First-principles data

Compound, Symmetry, Case, Functional, Remark, Result
NbS, P3m1, -, optB88-vdW, -, density of states within about 0.4 eV of the Fermi energy 0.600 states/eV per atom
LaYMg5Cd, P4/mmm, -, HSE06, -, volume 24.8 Å3/atom
epsilon-Fe2N-type W2C, -, "Sc atom occupying a W lattice site, substitution level 1/18", r2SCAN+SOC, -, density of states within about 0.4 eV of the Fermi energy 0.471 states/eV per atom
InGaTe3, P1, "neutral In vacancy, 30-atom cell, from the pure elements", PBEsol+D3, doubtful: it includes the strain energy of another functional's geometry, ΔEf 1.82 eV